Ir2 Pd3 Ru1 Si3 [Amm2] by PET-OMat-S (machine-learned potential) → volume per atom 14.4 Å3/atom
Hg2 Mg1 S3 [Cm] by PET-OMat-S (machine-learned potential) → volume per atom 25.6 Å3/atom